With PBEsol ΔSCF on r²SCAN+rVV10 geometries, we obtain for a surface Al atom (bonded to 5 O, and to F of the adsorbate; 2.0 Å below the adsorbate-free surface's top heavy atom) beside intact adsorbed TaF5 on amorphous Al₂O₃ bearing 7.2 OH groups per square nanometer (coverage 0.90 × 10¹⁴ cm⁻²) (remark: its lab check passed, but had no case like this; one small patch, and a learned potential made the glass; the surface is metastable, as it has a lower form; a bond of the surface opens) a ΔE_B(Al 2p3/2) relative to the substrate line of 0.45 eV.